First-principles data

Hf-terminated strontium hafnate (010)–platinum(001) interface; r²SCAN+rVV10 (remark: this method failed a lab check: a work of adhesion's change between two substrates); work of separation: 1.66 J/m²; work of adhesion (at most twice the metal's surface energy): 1.66 J/m²; contact angle: 110 degrees
I4/mcm pentaniobium trisilicide (101) on Imm2 Cu2SnTe3(121); r²SCAN+rVV10; work of separation: 2.54 J/m²; shortest distance across: 2.60 Å; contact potential: -1.17 eV
I4/mmm indium(101) on I4/mmm Gd2BiO2(101), fit 3; r²SCAN+rVV10; work of separation: 0.918 J/m²; shortest distance across: 2.25 Å; contact potential: 1.76 eV
C2/m CuAl(11-2) on F-43m CdSe(110); r²SCAN+rVV10 (remark: this method failed a lab check: work of separation); work of separation: 1.16 J/m²
Im-3 iridium triphosphide (100) on Pnma calcium zirconate (010); r²SCAN+rVV10; work of separation: 1.31 J/m²; shortest distance across: 1.64 Å; interface dipole: 1.57 eV
I4/mmm indium(001) on Pm-3m NbRh3(110), fit 3; r²SCAN+rVV10; work of separation: 3.90 J/m²; shortest distance across: 2.65 Å; contact potential: -0.137 eV
Pmc21 InGaN2(100) [wurtzite (11-20)] on I-42d ZnGeP2(101); r²SCAN+rVV10; work of separation: 1.56 J/m²; shortest distance across: 1.70 Å; interface dipole: -0.718 eV
Fm-3m niobium nitride (100) on P6/mmm ThIr5(10-10); r²SCAN+rVV10; work of separation: 3.02 J/m²; shortest distance across: 2.10 Å; contact potential: -2.53 eV
Cccm SrGa2Te4(010) on P6_3mc zinc oxide (0001)B, fit 2; r²SCAN+rVV10; work of separation: 1.20 J/m²; shortest distance across: 2.50 Å
Pnma lanthanum borate (100) on Pnma distrontium silicide (001); r²SCAN+rVV10; work of separation: 1.42 J/m²; shortest distance across: 2.44 Å; interface dipole: 0.0546 eV
Fm-3m MgSe(100) on I4/mmm Ca2ZnN2(001); r²SCAN+rVV10; work of separation: 0.693 J/m²; shortest distance across: 2.00 Å; interface dipole: 1.33 eV
R-3m RbLuO2(10-11) on I-42d silver aluminum selenide (110); r²SCAN+rVV10; work of separation: 1.35 J/m²; shortest distance across: 1.73 Å; interface dipole: -3.76 eV